Computed values

adsorbate-free Ni(111) surface, ordered monolayer of the thiol C11H24OS (R-SH → RS* + ½ H2, R = 11-hydroxyundecyl), 5.5 molecules per nm², 2 per cell / rev-vdW-DF2 (remark: not checked against measurements; uncertain by about 0.2 μB) / spin moment change Δms of the FM slab on coating: -0.3 μB per molecule
monoclinic zirconium oxide, defect pair of a Sc-for-Zr substitution and H in an interstitial position, charge +1, spin 1/2, about C1 symmetry, nucleus: O with 2 Zr at 2.18 to 2.21 Å and 1 Sc at 2.27 Å, with the most spin / PBEsol on HSE06 geometries (remark: a lower, rearranged state exists) / a_iso(¹⁷O): -19.0 MHz / A_dip(¹⁷O) (A∥ = A_iso + 2A_dip): -75.5 MHz / electric quadrupole interaction constant eQV_zz/h of O-17: -8.32 MHz / integrated spin magnetization in the atom's Voronoi volume: 0.520 electrons
reaction Cu(hfac)(cod)(g) + 1/2 SiH(CH3)3(g) → Cu(s) + 1/2 Si(CH3)3(OC(CF3)(CHC(CF3)(O)))(g) + 1/2 Hhfac(g) + cod(g), Hhfac: hexafluoroacetylacetone (enol), cod: 1,5-cyclooctadiene, hfac: hexafluoroacetylacetonate / ωB97M-V with measured sublimation enthalpies (remark: this method missed its lab check) / enthalpy change of the reaction at 298 K: -0.33 eV
the reaction CH2CHCH2* → CH2CHCH* + H* on Ir(100) / optB88-vdW//rev-vdW-DF2 (remark: the same calculation in rev-vdW-DF2 missed its lab check) / Ea from the adsorbed reactant: 0.39 eV
(2×2)-O/Ru(0001) (0.25 ML, hcp hollow), N atom (bonded to C and Mo) of intact adsorbed Mo(NtBu)2(NMe2)2, coverage 0.57 per nm² / r2SCAN on r2SCAN+rVV10 geometries / Q_Bader of N (ground state): -1.06 e / Bader charge of N with the core hole (hole charge included): -1.08 e / screening electrons gained by the adsorbate with the core hole (Bader count, which overstates charge transfer): 0.90
tantalum disilicide (space group #180), isolated [10-10] nanowire with a diameter of 0.82 nm, made, 30 atoms per repeat, as Ta10Si20 / PBEsol on rescaled r2SCAN geometries (remark: not checked against measurements) / formation energy per atom relative to the parent bulk crystal at 0 K: 1.029 eV/atom / effective surface energy γ_eff at 0 K (excess energy per nominal area): 2.34 J/m2
reaction Ti(N(CH3)2)Cl2* → TiCl2* + N(CH3)2* on Si-terminated C49-TiSi2(021) (axes a < c < b) / RPBE//rev-vdW-DF2 / Ea from the adsorbed reactant: 0.32 eV
otherwise H-terminated Si0.25Ge0.75(001)-(2×1), band of the antisymmetric B-H stretch of BH2 bonded to two Si (one mode per cell) at the reacting site after the step B2H6(g) → BH3* + BH3(g) (at the two atoms of one dimer (bare Si and bare Si)), 2.5 nm² cell / DFT (PBEsol) (remark: not checked against measurements; the product may have lower forms; rough, from few k-points) / IR intensity per cell summed over both in-plane directions: 32 km/mol
pristine (110) face of RuAl, ordered monolayer of the alkyne C10H18 (R-C≡CH → RCC* + ½ H2, R = octyl), 3.19 molecules per nm², 2 per cell / optB88-vdW on rev-vdW-DF2 geometries (remark: this kind of calculation missed its lab check; r2SCAN+rVV10's magnetism here may be an artefact; such changes were mostly too negative; noisy by about 0.05 eV) / change in work function after coating (Δφ): -1.02 eV
MoS2, recoiling Mo atom, 2H polytype, bonded to 6 S, 150-atom cell at 0 K, at r2SCAN+rVV10's lattice, kicked along [-1 0.5 0.5 0.29], 24° from pointing at a bonded neighbour, on a line that passes 1.0 Å from the S atom 2.2 Å ahead, one trajectory after a recoil of 20.6 eV / r2SCAN molecular dynamics / time to peak potential energy: 89.4 fs / distance between the recoiling atom and its original site at the time of maximum PE: 2.59 Å / Mo–Mo distance of closest approach in the simulation cell: 2.27 Å / Mo–S distance of closest approach in the simulation cell: 1.80 Å / S–S distance of closest approach in the simulation cell: 2.08 Å
all-amorphous HfO2-on-In3GaZn2O8 stack, Zn atom (bonded to 4 O at 1.89 to 1.98 Å; 3.9 Å from the defect's centre; 0.3 Å into the amorphous In3GaZn2O8 from the interface) at interstitial O (charge 0; 0.4 Å into the amorphous In3GaZn2O8 from the interface) in a stack / PBEsol ΔSCF on HSE06 geometries (remark: atoms' shifts narrowly missed their lab check; one small model of the interface) / XPS binding-energy shift of Zn 2p from the same atom's defect-free value: -0.07 eV / Zn 2p initial-state shift referenced to the same atom without the defect: -0.08 eV / Zn 2p chemical shift due to final-state effects, relative to the same atom in the defect-free system: 0.01 eV
bare Mo(110), C atom (bonded to H and 2 C, and to Mo of the surface; C-C 1.46 to 1.47 Å, C-surface Mo 2.45 Å) of intact adsorbed (benzene)(1,3-cyclohexadiene)ruthenium, coverage 0.89 per nm² / PBEsol ΔSCF on r2SCAN+rVV10 geometries (remark: not checked against measurements; partly dissociated, with a bond stretched by over 18%) / core-level C 1s binding-energy shift (relative to C bonded to H, 2 C and Ru in gaseous Ru(C6H6)(chd), a mean over 6 such atoms, after adding the adsorbate-free surface's work function): -1.12 eV
wet-etch step in which aqueous OH⁻ breaks the Si-N bond of the SiBN cluster model SiF3-NHBH2, 3 further explicit waters, etchant at 1 mol/L, associative path / r2SCAN-D4/SMD//B3LYP-D4 (remark: this method missed its lab check) / reactant-complex free energy at 25 °C, referenced to the free reactants: 24.6 kJ/mol / Gibbs free energy difference ΔG at 25 °C of transition state 1 (Si-O formation accompanied by H transfer) with respect to the sum of the isolated reactants: 31.6 kJ/mol / ΔG of the adduct intermediate with respect to the separate reactants at 25 °C: -71.6 kJ/mol / ΔG_TS2 (Si-N breaking + 2 H transfers, T = 25 °C, relative to the free reactants): 11.9 kJ/mol / G_rel of the product complex (25 °C, reference: infinitely separated reactants): -118.5 kJ/mol
extra Ni atom in amorphous SiOₓ with x = 1.5, charge 0, mean over cells' lowest sites / r2SCAN+rVV10 on r2SCAN geometries (remark: not checked against measurements; the glass is a bond-switching model) / solution energy referenced to bulk Ni: 1.52 eV / solution energy relative to a free Ni atom: -3.33 eV
amorphous HfO2 with 6.7 F atoms/nm², O atom (bonded to H and C, and to Hf of the surface; donating an H bond to F) of intact adsorbed MeOH, coverage 0.84 per nm² / HSE06 ΔSCF on r2SCAN+rVV10 geometries (remark: its lab check passed, but had no case like this; one small patch, and a learned potential made the glass; the surface is metastable, as it has a lower form; a bond of the surface opens) / O 1s BE (vs. E_vac of the adsorbate-free surface, one-point calibration to experiment): 539.56 eV / ΔEB(O 1s) relative to the substrate line: 3.94 eV
GaAs (space group F-43m), in shear on (111) along [1-10], other stresses relaxed / r2SCAN meta-GGA / true stress in shear at 1.4% strain: 0.55 GPa / true stress in shear at 3.5% strain: 1.36 GPa / true stress in shear at 7% strain: 2.67 GPa / true stress in shear at 10.5% strain: 3.87 GPa / true stress in shear at 14% strain: 4.93 GPa / true stress in shear at 17.5% strain: 5.83 GPa